monoclinic MgSnP2O8 (C2/m) by DFT (LDA) -> electron effective mass 0.56 m_0
MgHgSn2P4 (I-4) by LAK -> electron effective mass 0.12 m_0
Ca2Y4SO7 (R3m) by WC -> electron effective mass 0.73 m_0
CsRbPdCl4 (Pmmm) by DFT-PBEsol (remark: doubtful) -> electron effective mass 1.29 m_0
trigonal Bi4P2Se3 (P-3m1) by TASK -> electron effective mass 0.16 m_0
Ca2OTe (I-42d) by DFT-HSE06 -> electron effective mass 0.26 m_0
monoclinic Ga2BAlN3P (Pm) by PBEsol+D3(BJ) -> electron effective mass 0.24 m_0
Cd2InAl3O8 (R-3m) by DFT-PBEsol -> electron effective mass 0.26 m_0